Calculated properties

Calculations on Sc2ZrAs2SeS (No. 25) ((2+2) SL) with PBEsol yield a heat of formation of -1.3 eV per atom.
Calculations on ordered Al0.5Ga0.5P0.5As0.5 (No. 160) ((1+1) SL) with PBEsol yield a heat of formation of -0.4 eV per atom.
Calculations on HfZrTi2Nb2N6 (P3m1) (2 + 2 superlattice) with AM05 yield a heat of formation of -1.8 eV per atom.
With LDA, we obtain for ordered Ta0.5Nb0.5C (No. 187) (remark: doubtful: it includes the strain energy of another functional's geometry) a heat of formation of -0.4 eV per atom.
With PW91, we obtain for NbW3 (No. 166) (remark: doubtful: it includes the strain energy of another functional's geometry) a heat of formation of -0.1 eV per atom.
With r2SCAN+D3(BJ), we obtain for Ga3PAsSb (No. 156) (remark: doubtful: it includes the strain energy of another functional's geometry) a heat of formation of -0.3 eV per atom.
Calculations on a sheet of PtSSe with LDA (remark: doubtful: it includes the strain energy of another functional's geometry) yield a heat of formation of -0.4 eV per atom.
Calculations on TaTiNb2Re4 (No. 10) ((1+1) SL) with PBEsol yield a heat of formation of -0.2 eV per atom.
Calculations on Ag3Au3InSn (No. 156) ((2+2) SL) with r2SCAN yield a heat of formation of -0.1 eV per atom.
Calculations on SnGeSeTe (Pm) with r2SCAN+rVV10 yield a heat of formation of -0.2 eV per atom.
With PBE+D3(BJ), we obtain for a free-standing 2D crystal of hafnium ditelluride (HfTe2) a heat of formation of -0.7 eV per atom.
Calculations on cubic perovskite cesium germanium bromide with PET-MAD-S 1.6 (machine-learned potential) yield a heat of formation of -1.3 eV per atom.
Calculations on ordered Ba0.5Ca0.5NbO3 (No. 38) with r2SCAN yield a heat of formation of -3.1 eV per atom.
With PBEsol, we obtain for ordered In0.5Al0.5Sb0.25As0.25P0.5 (No. 25) ((2+2) SL) a heat of formation of -0.3 eV per atom.
With MACE-MPA-0 (machine-learned potential), we obtain for Pb2BiTaO6 (No. 38) a heat of formation of -1.9 eV per atom.
Calculations on Ca2SrMgSi2 (P21/c) (2 + 2 superlattice) with PET-OMat-S+D3(BJ) (machine-learned potential) yield a heat of formation of -0.4 eV per atom.